We ran DFT (r2SCAN) on an O atom (neighbours In at 2.11 Å (which has 3 O), In at 2.19 Å (6 O), In at 2.21 Å (6 O), In at 2.33 Å (6 O); 3.4 Å from the defect) at an O vacancy (charge +1; the missing O was bonded to 3 In and 1 Zn; nearest metals In at 2.2 Å, In at 2.2 Å, Zn at 2.7 Å, In at 2.8 Å and Zn at 3.7 Å) in amorphous oxide with a metal composition of In:Ga:Zn = 10:1:1 (remark: a learned potential made the glass; this form is never the stable one in HSE06) and found that its net s spin on the atom (in its PAW sphere) is 0.004 electrons and its net p spin on the atom (in its PAW sphere) is 0.050 electrons.
When an In atom (neighbours O at 2.02, 2.09, 2.11, 2.17 and 2.22 Å; nearest metal Zn at 3.04 Å; 4.54 Å from the defect) at interstitial H (charge 0; as H on metal; nearest metals Zn at 1.7 Å, Zn at 1.9 Å, In at 2.7 Å, Ga at 2.9 Å and Ga at 3.1 Å) in a-InGaZnO₄ (cooling rate 270 K/ps) is calculated with LAK on r2SCAN geometries (remark: a learned potential made the glass; the structure isn't a minimum in HSE06; this form is never the stable one in HSE06), the net s spin on the atom (in its PAW sphere) is -0.001 electrons, the net p spin on the atom (in its PAW sphere) is 0.000 electrons and the net d spin on the atom (in its PAW sphere) is 0.001 electrons.
We ran DFT (r2SCAN) on a Ga atom (neighbours O at 1.86, 1.88 and 1.88 Å; H at 1.71 Å; nearest metal Ga at 2.74 Å; 1.57 Å from the defect) at an O vacancy holding one H (charge 0; as H on metal; the missing O was bonded to 3 Ga; nearest metals Ga at 1.6 Å, Ga at 1.8 Å, Ga at 2.0 Å, Ga at 3.5 Å and Ga at 3.5 Å) in amorphous GaZnO_x (Ga/Zn = 5/1) (remark: a learned potential made the glass; the structure isn't a minimum in HSE06; this form is never the stable one in HSE06) and found that its net s spin on the atom (in its PAW sphere) is 0.017 electrons, its net p spin on the atom (in its PAW sphere) is 0.038 electrons and its net d spin on the atom (in its PAW sphere) is 0.025 electrons.
We ran DFT (r2SCAN) on an In atom (neighbours O at 2.10, 2.13, 2.16, 2.21, 2.23 and 2.36 Å; nearest metal Ga at 3.03 Å; 4.51 Å from the defect) at an O vacancy holding one H (charge 0; as H on metal; the missing O was bonded to 2 Ga and 1 Zn; nearest metals Zn at 2.1 Å, In at 2.1 Å, In at 2.5 Å, Ga at 3.2 Å and Ga at 3.6 Å) in amorphous oxide with a metal composition of In:Ga:Zn = 2:3:1 (remark: a learned potential made the glass; this form is never the stable one in HSE06) and found that its net s spin on the atom (in its PAW sphere) is 0.003 electrons, its net p spin on the atom (in its PAW sphere) is 0.001 electrons and its net d spin on the atom (in its PAW sphere) is 0.000 electrons.
When an O atom (neighbours Ga at 1.89 Å (which has 4 O), Ga at 1.91 Å (4 O), Ga at 1.96 Å (4 O); 1.65 Å from the defect) at an O vacancy (charge +1; the missing O was bonded to 3 Ga; nearest metals Ga at 1.6 Å, Ga at 1.8 Å, Ga at 1.9 Å, Ga at 3.3 Å and Zn at 3.5 Å) in amorphous GaZnO_x (Ga/Zn = 2/1) is calculated with DFT (r2SCAN) (remark: a learned potential made the glass; it may ionize in a larger cell; this form is never the stable one in HSE06), the net s spin on the atom (in its PAW sphere) is 0.015 electrons and the net p spin on the atom (in its PAW sphere) is 0.043 electrons.
When an O atom (neighbours Ga at 1.84 Å (which has 4 O), Zn at 2.05 Å (4 O), Ga at 2.06 Å (5 O), Ga at 2.29 Å (5 O); 2.44 Å from the defect) at interstitial H (charge 0; as H on metal; nearest metals Zn at 1.8 Å, Ga at 2.6 Å, Ga at 2.7 Å, Ga at 2.8 Å and Ga at 2.9 Å) in amorphous GaZnO_x (Ga/Zn = 1/1) is calculated with DFT (r2SCAN) (remark: a learned potential made the glass; this form is never the stable one in HSE06), the net s spin on the atom (in its PAW sphere) is 0.005 electrons and the net p spin on the atom (in its PAW sphere) is 0.104 electrons.
We ran LAK on r2SCAN geometries on a Ga atom (neighbours O at 1.82, 1.85, 1.86 and 1.89 Å; nearest metal Ga at 3.14 Å; 4.35 Å from the defect) at an O vacancy (charge +1; the missing O was bonded to 1 In and 2 Ga; nearest metals In at 1.2 Å, Ga at 2.6 Å, Ga at 3.1 Å, Ga at 3.3 Å and Zn at 3.4 Å) in amorphous oxide with a metal composition of In:Ga:Zn = 1:4:1 (remark: a learned potential made the glass; this form is never the stable one in HSE06) and found that its net s spin on the atom (in its PAW sphere) is 0.002 electrons, its net p spin on the atom (in its PAW sphere) is 0.003 electrons and its net d spin on the atom (in its PAW sphere) is 0.002 electrons.
We ran DFT (r2SCAN) on a Zn atom (neighbours O at 1.89, 1.95, 2.05 and 2.13 Å; nearest metal Ga at 2.75 Å; 2.56 Å from the defect) at interstitial H (charge 0; as H on metal; nearest metals Zn at 1.8 Å, Zn at 1.9 Å, Zn at 2.6 Å, Ga at 2.6 Å and Zn at 3.0 Å) in amorphous In-Ga-Zn oxide (In:Ga:Zn = 2:1:3) (remark: a learned potential made the glass; the structure isn't a minimum in HSE06; this form is never the stable one in HSE06) and found that its net s spin on the atom (in its PAW sphere) is -0.002 electrons, its net p spin on the atom (in its PAW sphere) is -0.002 electrons and its net d spin on the atom (in its PAW sphere) is 0.000 electrons.
We ran DFT (r2SCAN) on an O atom (neighbours Zn at 1.89 Å (which has 3 O), Zn at 2.03 Å (4 O), Zn at 2.05 Å (4 O), In at 2.08 Å (5 O); 3.24 Å from the defect) at an O vacancy (charge +1; the missing O was bonded to 1 In, 1 Ga and 2 Zn; nearest metals Zn at 1.8 Å, Zn at 1.8 Å, In at 2.6 Å, Ga at 2.9 Å and Zn at 3.5 Å) in amorphous In-Ga-Zn oxide (In:Ga:Zn = 5:1:6) (remark: a learned potential made the glass; it may ionize in a larger cell; this form is never the stable one in HSE06) and found that its net s spin on the atom (in its PAW sphere) is 0.004 electrons and its net p spin on the atom (in its PAW sphere) is 0.027 electrons.
We ran LAK on r2SCAN geometries on a Zn atom (neighbours O at 1.84, 1.98 and 2.02 Å; nearest metal Ga at 2.76 Å; 1.71 Å from the defect) at an O vacancy (charge +1; the missing O was bonded to 1 Ga and 3 Zn; nearest metals Ga at 1.7 Å, Zn at 1.7 Å, Zn at 2.2 Å, Zn at 2.6 Å and Zn at 2.9 Å) in amorphous oxide with a metal composition of In:Ga:Zn = 1:1:4 (remark: a learned potential made the glass; this form is never the stable one in HSE06) and found that its net s spin on the atom (in its PAW sphere) is 0.000 electrons, its net p spin on the atom (in its PAW sphere) is 0.027 electrons and its net d spin on the atom (in its PAW sphere) is 0.029 electrons.
When an In atom (neighbours O at 2.07, 2.07, 2.13, 2.22, 2.40 and 2.47 Å; nearest metal Ga at 3.11 Å; 4.64 Å from the defect) at an O vacancy (charge +1; the missing O was bonded to 1 In and 2 Ga; nearest metals Ga at 1.6 Å, Ga at 2.8 Å, In at 2.8 Å, In at 2.9 Å and Zn at 3.2 Å) in amorphous oxide with a metal composition of In:Ga:Zn = 1:2:1 is calculated with HSE06 on r2SCAN geometries (remark: a learned potential made the glass; this form is never the stable one in HSE06), the net s spin on the atom (in its PAW sphere) is 0.005 electrons, the net p spin on the atom (in its PAW sphere) is 0.001 electrons and the net d spin on the atom (in its PAW sphere) is 0.000 electrons.
When an In atom (neighbours O at 2.10, 2.14, 2.19, 2.23, 2.28 and 2.41 Å; H at 2.05 Å; nearest metal Ga at 3.13 Å; 2.05 Å from the defect) at an O vacancy holding two H (charge +1; as two H on metals; the missing O was bonded to 1 In and 2 Ga; nearest metals Ga at 1.8 Å, In at 2.4 Å, In at 3.1 Å, Ga at 3.3 Å and Ga at 3.4 Å) in amorphous InGaO_x (In/Ga = 1/2) is calculated with LAK on r2SCAN geometries (remark: a learned potential made the glass; this form is never the stable one in HSE06), the net s spin on the atom (in its PAW sphere) is -0.004 electrons, the net p spin on the atom (in its PAW sphere) is -0.002 electrons and the net d spin on the atom (in its PAW sphere) is 0.007 electrons.
We ran HSE06 on r2SCAN geometries on an O atom (neighbours Ga at 1.82 Å (which has 4 O), Ga at 1.86 Å (3 O), Zn at 1.99 Å (4 O); 2.97 Å from the defect) at an O vacancy holding one H (charge 0; as H on metal; the missing O was bonded to 1 In, 2 Ga and 1 Zn; nearest metals Ga at 1.7 Å, Ga at 1.9 Å, Zn at 1.9 Å, In at 2.6 Å and Ga at 3.2 Å) in amorphous oxide with a metal composition of In:Ga:Zn = 1:3:6 (remark: a learned potential made the glass; this form is never the stable one in HSE06) and found that its net s spin on the atom (in its PAW sphere) is 0.006 electrons and its net p spin on the atom (in its PAW sphere) is 0.070 electrons.
When an O atom (neighbours Zn at 1.90 Å (which has 3 O), Zn at 1.97 Å (4 O), Ga at 2.07 Å (4 O), Zn at 2.11 Å (4 O); 2.58 Å from the defect) at an O vacancy (charge +1; the missing O was bonded to 1 Ga and 3 Zn; nearest metals Ga at 2.0 Å, Zn at 2.1 Å, Zn at 2.3 Å, Zn at 2.4 Å and Zn at 3.5 Å) in amorphous GaZnO_x (Ga/Zn = 1/2) is calculated with HSE06 on r2SCAN geometries (remark: a learned potential made the glass; this form is never the stable one in HSE06), the net s spin on the atom (in its PAW sphere) is 0.011 electrons and the net p spin on the atom (in its PAW sphere) is 0.045 electrons.
We ran HSE06 on r2SCAN geometries on an H atom (neighbours Zn at 1.65 Å (which has 3 O); nearest O at 2.73 and 2.78 Å) at an O vacancy holding one H (charge 0; as H on metal; the missing O was bonded to 2 In and 2 Zn; nearest metals Zn at 2.0 Å, In at 2.1 Å, In at 2.4 Å, Zn at 3.0 Å and Zn at 3.1 Å) in amorphous InZnO_x (In/Zn = 1/3) (remark: a learned potential made the glass; this form is never the stable one in HSE06) and found that its net s spin on the atom (in its PAW sphere) is 0.027 electrons.
When a Ga atom (neighbours O at 1.82, 1.87 and 1.94 Å; nearest metal Zn at 2.88 Å; 1.89 Å from the defect) with the most spin in its sphere at an O vacancy (charge +1; the missing O was bonded to 1 In, 1 Ga and 1 Zn; nearest metals Ga at 1.9 Å, Zn at 2.3 Å, In at 2.6 Å, Zn at 3.0 Å and In at 3.5 Å) in amorphous oxide with a metal composition of In:Ga:Zn = 4:2:3 is calculated with DFT (r2SCAN) (remark: a learned potential made the glass; it may ionize in a larger cell; this form is never the stable one in HSE06), the net s spin on the atom (in its PAW sphere) is 0.145 electrons, the net p spin on the atom (in its PAW sphere) is 0.128 electrons and the net d spin on the atom (in its PAW sphere) is 0.000 electrons.
When an In atom (neighbours O at 2.07, 2.08, 2.10, 2.18, 2.29 and 2.54 Å; nearest metal Zn at 3.06 Å; 4.94 Å from the defect) at an O vacancy (charge +1; the missing O was bonded to 1 In, 1 Ga and 2 Zn; nearest metals Ga at 1.8 Å, In at 2.3 Å, Zn at 2.3 Å, Zn at 2.5 Å and Zn at 3.4 Å) in amorphous oxide with a metal composition of In:Ga:Zn = 4:1:1 is calculated with HSE06 on r2SCAN geometries (remark: a learned potential made the glass; it may ionize in a larger cell; this form is never the stable one in HSE06), the net s spin on the atom (in its PAW sphere) is 0.006 electrons, the net p spin on the atom (in its PAW sphere) is 0.004 electrons and the net d spin on the atom (in its PAW sphere) is 0.001 electrons.
We ran DFT (r2SCAN) on an In atom (neighbours O at 2.10, 2.11, 2.14, 2.19, 2.20 and 2.33 Å; nearest metal Ga at 3.01 Å; 4.39 Å from the defect) at interstitial H (charge 0; as H on metal; nearest metals Zn at 1.7 Å, Zn at 2.3 Å, Ga at 2.9 Å, Ga at 3.2 Å and Ga at 3.3 Å) in amorphous oxide with a metal composition of In:Ga:Zn = 3:2:1 (remark: a learned potential made the glass; the structure isn't a minimum in HSE06; this form is never the stable one in HSE06) and found that its net s spin on the atom (in its PAW sphere) is 0.001 electrons, its net p spin on the atom (in its PAW sphere) is 0.002 electrons and its net d spin on the atom (in its PAW sphere) is 0.002 electrons.
We ran LAK on r2SCAN geometries on a Ga atom (neighbours O at 1.78, 1.82, 1.87 and 2.03 Å; nearest metal Zn at 2.90 Å; 4.48 Å from the defect) at interstitial H (charge 0; as H on metal; nearest metals Zn at 1.6 Å, Zn at 2.1 Å, Zn at 2.8 Å, Zn at 3.2 Å and In at 3.3 Å) in amorphous In-Ga-Zn oxide (In:Ga:Zn = 1:1:2) (remark: a learned potential made the glass; the structure isn't a minimum in HSE06; this form is never the stable one in HSE06) and found that its net s spin on the atom (in its PAW sphere) is 0.002 electrons, its net p spin on the atom (in its PAW sphere) is 0.006 electrons and its net d spin on the atom (in its PAW sphere) is 0.003 electrons.
When an O atom (neighbours Zn at 1.99 Å (which has 4 O), Zn at 1.99 Å (4 O), Zn at 1.99 Å (4 O), In at 2.28 Å (6 O); H at 2.17 Å; 2.17 Å from the defect) at interstitial H (charge 0; as H on metal; nearest metals Zn at 1.7 Å, In at 2.0 Å, Zn at 2.3 Å, In at 2.8 Å and In at 2.9 Å) in amorphous InZnO_x (In/Zn = 1/2) is calculated with LAK on r2SCAN geometries (remark: a learned potential made the glass; the structure isn't a minimum in HSE06; this form is never the stable one in HSE06), the net s spin on the atom (in its PAW sphere) is 0.005 electrons and the net p spin on the atom (in its PAW sphere) is 0.151 electrons.
We ran LAK on r2SCAN geometries on an O atom (neighbours Ga at 1.87 Å (which has 4 O), Ga at 1.90 Å (4 O), Ga at 2.13 Å (4 O); 2.45 Å from the defect) at an O vacancy (charge +1; the missing O was bonded to 3 Ga; nearest metals Ga at 1.8 Å, Ga at 1.9 Å, Ga at 2.6 Å, Ga at 3.1 Å and Ga at 3.5 Å) in Ga₂O₃ in the amorphous phase (remark: a learned potential made the glass; this form is never the stable one in HSE06) and found that its net s spin on the atom (in its PAW sphere) is 0.012 electrons and its net p spin on the atom (in its PAW sphere) is 0.054 electrons.
We ran HSE06 on r2SCAN geometries on an In atom (neighbours O at 2.02, 2.05, 2.14, 2.25, 2.43 and 2.46 Å; nearest metal Ga at 3.09 Å; 3.33 Å from the defect) at interstitial H (charge 0; as H on metal; nearest metals Zn at 1.7 Å, Zn at 1.9 Å, Zn at 2.7 Å, In at 3.0 Å and Zn at 3.1 Å) in amorphous oxide with a metal composition of In:Ga:Zn = 3:1:2 (remark: a learned potential made the glass; the structure isn't a minimum in HSE06; this form is never the stable one in HSE06) and found that its net s spin on the atom (in its PAW sphere) is -0.001 electrons, its net p spin on the atom (in its PAW sphere) is -0.001 electrons and its net d spin on the atom (in its PAW sphere) is 0.000 electrons.
When an In atom (neighbours O at 2.06, 2.08, 2.09, 2.12 and 2.17 Å; nearest metal Ga at 3.13 Å; 4.52 Å from the defect) at an O vacancy (charge +1; the missing O was bonded to 3 Ga; nearest metals Ga at 1.7 Å, Ga at 2.7 Å, Ga at 2.7 Å, Ga at 3.2 Å and Ga at 3.3 Å) in amorphous InGaO_x (In/Ga = 1/5) is calculated with DFT (r2SCAN) (remark: a learned potential made the glass; this form is never the stable one in HSE06), the net s spin on the atom (in its PAW sphere) is 0.008 electrons, the net p spin on the atom (in its PAW sphere) is 0.004 electrons and the net d spin on the atom (in its PAW sphere) is 0.001 electrons.
When an O atom (neighbours Ga at 1.91 Å (which has 3 O), Ga at 1.92 Å (4 O), Zn at 2.05 Å (6 O), Zn at 2.06 Å (4 O); 3.07 Å from the defect) at an O vacancy holding one H (charge 0; as H on metal; the missing O was bonded to 3 In and 1 Ga; nearest metals Ga at 1.8 Å, In at 2.4 Å, In at 2.5 Å, In at 2.6 Å and Ga at 3.4 Å) in amorphous In-Ga-Zn oxide (In:Ga:Zn = 2:1:2) is calculated with DFT (r2SCAN) (remark: a learned potential made the glass; it may ionize in a larger cell; this form is never the stable one in HSE06), the net s spin on the atom (in its PAW sphere) is 0.005 electrons and the net p spin on the atom (in its PAW sphere) is 0.044 electrons.
When an H atom (neighbours Zn at 1.85 Å (which has 4 O); nearest O at 2.33 and 2.50 Å) with the most spin in its sphere at interstitial H (charge 0; as H on metal; nearest metals Zn at 1.9 Å, Zn at 2.5 Å, Ga at 2.5 Å, Zn at 2.7 Å and Ga at 3.0 Å) in amorphous oxide with a metal composition of In:Ga:Zn = 1:3:2 is calculated with LAK on r2SCAN geometries (remark: a learned potential made the glass; the structure isn't a minimum in HSE06; this form is never the stable one in HSE06), the net s spin on the atom (in its PAW sphere) is 0.285 electrons.
We ran LAK on r2SCAN geometries on an O atom (neighbours Zn at 1.95 Å (which has 3 O), Zn at 2.00 Å (4 O), Zn at 2.02 Å (3 O), Zn at 2.06 Å (4 O); 2.53 Å from the defect) at an O vacancy (charge +1; the missing O was bonded to 1 In and 3 Zn; nearest metals Zn at 1.3 Å, Zn at 1.7 Å, Zn at 2.3 Å, In at 2.6 Å and Zn at 3.3 Å) in amorphous In-Zn oxide (In:Zn = 1:5) (remark: a learned potential made the glass; it may ionize in a larger cell; this form is never the stable one in HSE06) and found that its net s spin on the atom (in its PAW sphere) is 0.008 electrons and its net p spin on the atom (in its PAW sphere) is 0.061 electrons.